First-principles data

Ba2MnO4 in I4/mmm, no. 139 / r²SCAN+U / Mn–O nearest-neighbor distance: 1.92 angstrom / Ba–O nearest-neighbor distance: 2.74 angstrom
EuPd2Ge in Pnma / r²SCAN / largest spin magnetic moment in an atom-centered sphere: 6.71 μ_B / avg. spin splitting (VBM − 1 eV to VBM): 0.010 eV / average spin splitting in the lowest 1 eV of unoccupied states: 0.037 eV / stabilization energy of the best altermagnetic state over the best competing magnetic state: 0.0 meV per magnetic atom
CuPdPuO6 in P-1, no. 2 / r²SCAN+U / avg. Bader vol. (Cu): 9.8 Å^3 / avg. Bader vol. (Pd): 11.0 Å^3 / avg. Bader vol. (Pu): 13.8 Å^3 / avg. Bader vol. (O): 12.1 Å^3
PdZr2S4 in Fd-3m, no. 227 / r²SCAN / Pd–S nearest-neighbor distance: 2.38 angstrom / Zr–S nearest-neighbor distance: 2.58 angstrom
ordered Ba0.25Sr0.75Pd2 in R3m, no. 160 / r²SCAN / barium 5d density of states at the Fermi energy per eV per barium atom: 0.28 / strontium 4d density of states at the Fermi energy per eV per strontium atom: 0.17 / palladium 4d density of states at the Fermi energy per eV per palladium atom: 0.16
CeCoOSe2 in C2/m / r²SCAN / largest spin magnetic moment in an atom-centered sphere: 2.33 μ_B
C26H32N4O8Zn in P-1, no. 2 / r²SCAN+rVV10 / avg. Bader vol. (N): 10.2 Å^3 / avg. Bader vol. (H): 5.6 Å^3 / avg. Bader vol. (Zn): 9.2 Å^3 / avg. Bader vol. (C): 8.6 Å^3 / avg. Bader vol. (O): 16.6 Å^3
Sr3Mn2O7 in I4/mmm / r²SCAN+U / 3d-projected electron count per Mn site in the occupied bands: 4.8 / occupied Mn 3d band center relative to the valence band maximum: -4.08 eV / 2p-projected electron count per O site in the occupied bands: 5.1 / occupied O 2p band center relative to the valence band maximum: -2.14 eV
Ti2V4Ga3C3 in C2/c, no. 15 / r²SCAN / avg. Bader vol. (Ti): 9.4 Å^3 / avg. Bader vol. (V): 9.6 Å^3 / avg. Bader vol. (Ga): 18.8 Å^3 / avg. Bader vol. (C): 11.2 Å^3
Fr2Ag2SeS in P21/m, no. 11 / r²SCAN+rVV10 / selenium electric field gradient (Vzz): -16.6 ×10²¹ V/m² / selenium electric field gradient (EFG) asymmetry parameter: 0.68 / sulfur electric field gradient (Vzz): -7.96 ×10²¹ V/m² / sulfur electric field gradient (EFG) asymmetry parameter: 0.46 / magnitude of the S quadrupole coupling constant: 13.4 MHz / frequency of the uppermost S NQR line: 6.91 MHz
Bi2Sn2Te5 in P-3m1, no. 164 / HSE06 / computed band gap Eg: 0.00 eV
CaPt5Sb in R-3, no. 148 / r²SCAN / 5d-projected electron count per Pt site in the occupied bands: 9.1 / normalized first moment of the occupied Pt 5d projected density of states about EF: -3.24 eV / 5s-projected electron count per Sb site in the occupied bands: 1.7 / normalized first moment of the occupied Sb 5s projected density of states about EF: -10.12 eV / 5p-projected electron count per Sb site in the occupied bands: 3.2 / normalized first moment of the occupied Sb 5p projected density of states about EF: -4.73 eV